Formula & Space group & Case & Theory & Result \\
\hline
RuCo5Cu2 & P-6m2 & point defect Ni_{Cu}, dopant: Ni, 25% & PBEsol & lattice constant a 2.507 Å; c-axis lattice parameter 16.25 Å; average distance from the dopant site to its 12 nearest neighbors 2.504 Å; ΔV_atom/V_atom -0.687 % \\
Pt2AgS3 & P-3m1 & - & PET-OMat-S+D3(BJ) (machine-learned potential) & volume per atom 17.9 Å³/atom \\
La3PdPtGe4 & Cm & - & PET-MAD-S 1.6 (machine-learned potential) & incompressibility 76 GPa \\
Rb2AgAuH6 & I4/mmm & (100) surface, 11.7 Å film & MS-PBEl & ionisation energy 4.65 eV \\
EuZn2Sn2 & P4/nmm & (100) surface, 6.8 Å film & PBEsol & average nearest-neighbor distance 2.802 Å; film thickness t from the outermost nuclear positions 5.137 Å; shortest interatomic contact 2.628 Å \\
NaAg3ZrSe2S2 & Cmm2 & - & HSE06 & volume per atom 27.1 Å³/atom \\
HfZrCN & P4mm & neutral point defect Zr_{Hf} (next to 1 C and 5 N), supercell of 48 atoms & HSEsol & D(E) averaged from about 0.4 eV below to about 0.4 eV above EF 0.196 states/eV per atom \\
ZrIBr2 & Cmcm & Se substituting for Br, 1 in 16 & r2SCAN+D3(BJ)+SOC & D(E) averaged from about 0.4 eV below to about 0.4 eV above EF 0.182 states/eV per atom \\